At the the study of a defect (r2SCAN+rVV10, against HSE06's band edges) level, interstitial hydrogen in CsI2Br in Pnma, #62 shows a ΔHf of the defect at EF = E_VBM + Eg/2 in its most favorable growth limit of 1.35 eV.
According to r2SCAN+rVV10, PtTeSe in C2/m, #12 has an atomic volume of 23 Å3/atom.
At the r2SCAN level, DyTi2Ga4 in I4/mmm shows an E_f of -0.6 eV atom⁻¹.
At the PBE level, TiC electrode on a HfO2/SiO2 gate dielectric (2.9 nm/0.4 nm) with oxygen, contact and second planes containing respectively 3 nitrogen, 4 gallium and 3 boron shows a threshold voltage (Vt) of 0.385 V, a log₁₀ Jg of -7.67 A/cm², a channel sheet carrier density of 4.92 10¹²/cm², a Φm,eff of 4.59 eV and a W_sep of 4.06 J/m^2.
According to r2SCAN+rVV10, ThGa2 in I4_1/amd, #141 has a magnetic moment of 0.0 Bohr magnetons per atom.
At the r2SCAN level, a WBe12(310) slab in I4/mmm, #139 shows a surface energy per unit area of 2.5 J/m^2.
According to r2SCAN, SrLa3Ga4Al2 in Amm2, #38 has an atomic volume of 27 Å3/atom.
According to r2SCAN, a tetragonal CaSi2(213) slab has a work function φ of 3.4 eV.